* monoclinic hafnium oxide, substitutional barium on the hafnium site neighboring an oxygen vacancy defect, O site surrounded by 3 Hf atoms averaging 2.08 Å away, m_tot(q = +1) = 1 μB, m_tot(q = 0) = 0 μB: HSE (remark: one charge is never the lowest (negative U); such energies were too low in their lab check) vertical emission energy if radiative (electron capture at charge +1) 3.62 eV
* ordered Hf0.5Zr0.5O2 [Pc, No. 7], substitutional antimony on the hafnium site, net magnetization 1 μB (q = -4), 0 μB (q = -5): DD-r²SCAN (remark: one charge is never the lowest (negative U); the same atoms are lower as another defect; an unsure charge correction; the host also self-traps holes; such values missed their lab check) vertical emission energy if radiative (hole capture at charge -5) 3.95 eV